Calculated properties

Q: What does r2SCAN+rVV10 give for the (501) surface of Cu3Ga3Te4Se2 (space group C2)?
A: The surface energy per unit area is 0.53 J/m².

Q: What does r²SCAN give for the intermetallic Pt2MnAl(112) surface (space group I4/mmm)?
A: The surface energy per unit area is 1.49 J/m².

Q: What does r²SCAN give for the orthorhombic SnMgN2(120) surface?
A: The surface energy per unit area is 1.75 J/m².

Q: What does r²SCAN give for the SrSiTeO6(10-12) surface (space group P312) (remark: may be polar)?
A: The surface energy per unit area is 1.12 J/m².

Q: What does r²SCAN give for the (331) face of lanthanum platinum oxide La2Pt2O7 (space group Fd-3m) (remark: may be polar)?
A: The surface energy per unit area is 1.33 J/m².

Task: estimate the r2SCAN+rVV10 result for the (10-1) surface of Ag2PbCdTe3S (space group Cm).
Answer: surface energy per unit area 0.40 J/m²

Task: estimate the r²SCAN result for the (210) surface of BaCeO3 (space group Pm-3m).
Answer: surface energy per unit area 0.90 J/m²

Task: estimate the r²SCAN result for the (112) surface of MgZnPtO4 (space group P4122).
Answer: surface energy per unit area 1.93 J/m²

Q: What does r2SCAN+rVV10 give for the (11-1) face of kyawthuite (BiSbO4) (space group C2/c)?
A: The surface energy per unit area is 1.08 J/m².

Task: estimate the r2SCAN+D4 result for the SbP(01-15) surface (space group R3m).
Answer: surface energy per unit area 0.41 J/m²

Q: What does r²SCAN give for the intermetallic Sc6Fe2Cd(101) surface (space group Immm)?
A: The surface energy per unit area is 1.40 J/m².

Q: What does r²SCAN give for the (110) face of zirconium aluminum oxide Zr3AlO (space group Pm-3m)?
A: The surface energy per unit area is 1.57 J/m².

Q: What does r²SCAN give for the Sr2CN2F2(01-12) surface (space group P-3m1)?
A: The surface energy per unit area is 0.55 J/m².

Task: estimate the r²SCAN result for the intermetallic Ta2Be(100) surface (space group I4/mcm).
Answer: surface energy per unit area 3.00 J/m²

Task: estimate the r²SCAN result for the (102) surface of BaMg4Ag (space group Pmma).
Answer: surface energy per unit area 0.62 J/m²

Task: estimate the r²SCAN result for the Th3AsN3(11-26) surface (space group R-3).
Answer: surface energy per unit area 1.01 J/m²

Task: estimate the r²SCAN result for the trirutile Cr2TeO6(210) surface (remark: may be polar).
Answer: surface energy per unit area 1.52 J/m²

Task: estimate the r2SCAN+rVV10 result for the (010) face of yttrium indium telluride YInTe3 (space group Ama2).
Answer: surface energy per unit area 0.09 J/m²

Q: What does r²SCAN give for the intermetallic CaAg3Ga2(11-20) surface (space group P6/mmm)?
A: The surface energy per unit area is 0.87 J/m².

Q: What does r2SCAN+rVV10 give for the (11-1) surface of FeAsTe (space group P21/c) (no spin)?
A: The surface energy per unit area is 1.38 J/m².

Q: What does r²SCAN give for the (015) surface of Pr3Cu4Si4 (space group Immm)?
A: The surface energy per unit area is 1.39 J/m².

Task: estimate the r²SCAN result for the Y2GeP(20-1) surface (space group C2/m).
Answer: surface energy per unit area 0.85 J/m²

Q: What does r²SCAN give for the VNbGeC(10-11) surface (space group P-3m1)?
A: The surface energy per unit area is 2.01 J/m².

Q: What does r2SCAN+rVV10 give for the (10-10) surface of In2Se (space group P-3m1)?
A: The surface energy per unit area is 0.37 J/m².